Computed values

[r2SCAN+rVV10] Sb20S3F54 (space group P1, No. 1): volume per atom = 16 Å^3/atom
[r2SCAN] V2CN (space group P6_3/mmc, No. 194): volume per atom = 9 Å^3/atom